At the vdW-DF2 level, Y3Pd2Sn3 (P-62m, No. 189) (remark: doubtful: it includes the strain energy of another functional's geometry) shows a ΔH_f of -0.68 eV/atom. According to GGA-PBEsol, Nb2Co2GaSb (I-42d) has a ΔH_f of -0.42 eV/atom.